DFT results

Q: What does rev-vdW-DF2 give for the band of the bend of OH bonded to Si (mixed with the Si-O stretch of OH bonded to Si; motion of the slab's own bonds; one mode per cell) at the reacting site before the step O-SiMe3* + SiH2Cl2 → O-SiH2Cl* + SiMe3Cl (earlier: SiMe3(NMe2) binds at O-H and loses NMe2 as HNMe2) on SiO₂(101) (α-cristobalite, 4.9 single silanols/nm²) (1.6 nm² cell) (remark: not checked against measurements)?
A: The infrared intensity I_⊥ (per cell, field perpendicular to the surface plane) is 4.7 km/mol.